DFT results

tetragonal SnAlHf4 (#97)
functional: r2SCAN
mean Bader charge (Hf): 0.73 e
mean Bader charge (Al): -0.79 e
mean Bader charge (Sn): -2.14 e

RbKRuCl6 (P312)
functional: r2SCAN+rVV10
mean Bader charge (Rb): 0.89 e
mean Bader charge (K): 0.86 e
mean Bader charge (Ru): 1.46 e
mean Bader charge (Cl): -0.54 e

monoclinic Ga2PdCa2 (#12)
functional: r2SCAN
mean Bader charge (Ca): 1.35 e
mean Bader charge (Pd): -1.22 e
mean Bader charge (Ga): -0.74 e

Sr2La2O5 (Cmce)
functional: r2SCAN
mean Bader charge (Sr): 1.56 e
mean Bader charge (La): 2.03 e
mean Bader charge (O): -1.44 e

orthorhombic Ir6Rh5Co (#71)
functional: r2SCAN
mean Bader charge (Co): 0.57 e
mean Bader charge (Rh): 0.09 e
mean Bader charge (Ir): -0.17 e

Ti3CS (Cmcm)
functional: r2SCAN
mean Bader charge (Ti): 1.28 e
mean Bader charge (C): -2.14 e
mean Bader charge (S): -1.69 e

trigonal BiNi8Sc3 (#156)
functional: r2SCAN
mean Bader charge (Sc): 1.53 e
mean Bader charge (Ni): -0.56 e
mean Bader charge (Bi): -0.15 e

triclinic C10H16N2O8 (#2)
functional: r2SCAN+rVV10
mean Bader charge (C): 0.73 e
mean Bader charge (H): 0.32 e
mean Bader charge (O): -1.25 e
mean Bader charge (N): -1.16 e

Y3ScC2 (C2/m)
functional: r2SCAN+rVV10
mean Bader charge (Y): 1.22 e
mean Bader charge (Sc): 1.24 e
mean Bader charge (C): -2.41 e

orthorhombic MnCs2Te2 (#72)
functional: r2SCAN+rVV10
mean Bader charge (Cs): 0.76 e
mean Bader charge (Mn): 0.90 e
mean Bader charge (Te): -1.21 e

tetragonal AlMo2B2 (#127)
functional: r2SCAN
mean Bader charge (Mo): 0.22 e
mean Bader charge (Al): 2.13 e
mean Bader charge (B): -1.29 e

triclinic Cr3Ti4P6O24 (#2)
functional: r2SCAN+U
mean Bader charge (Cr): 1.55 e
mean Bader charge (Ti): 2.14 e
mean Bader charge (P): 3.89 e
mean Bader charge (O): -1.52 e

B2 ScSb
functional: r2SCAN
mean Bader charge (Sc): 1.48 e
mean Bader charge (Sb): -1.48 e

triclinic Bi2Pd8Zr (#2)
functional: r2SCAN
mean Bader charge (Zr): 1.74 e
mean Bader charge (Pd): -0.34 e
mean Bader charge (Bi): 0.49 e

Ca2Pt7GaP3 (I-4m2)
functional: r2SCAN
mean Bader charge (Ca): 1.44 e
mean Bader charge (Pt): -0.50 e
mean Bader charge (Ga): 0.95 e
mean Bader charge (P): -0.11 e

Fe2O3 (Ia-3)
functional: r2SCAN+U
mean Bader charge (Fe): 1.92 e
mean Bader charge (O): -1.28 e